Computed values

Task: estimate the r2SCAN result for Li2Rh2C in P4/mmm.
Answer: net magnetic moment 0.0 μB/atom

Task: estimate the r2SCAN result for a (11-20)-oriented surface of Na8Tl7Ni8ScF48 in P312.
Answer: surface energy 1.1 J/m2

Q: What does r2SCAN give for perovskite KUO3?
A: The calculated band gap once filled with Li is 0.00 eV.

Q: What does r²SCAN+rVV10 give for Hf3GeO8 in I-42m?
A: The density is 9.50 g/cm³, the energy above competing phases is 10 meV/atom and the cohesive energy is 7.28 eV/atom.